Compound	Symmetry	Case	Theory	Remark	Result
Ni₆Zn₂N (111)	Fm-3m	4.2 Å thick layer	r²SCAN	-	work function 5.3 eV
Fr₂PoCl₄Br₂	I4/mmm	point defect V_Po⁰, 36 atoms per supercell, pure elements as reference	GGA-PBEsol	doubtful: the cell isn't fully relaxed	defect formation energy 6.8 eV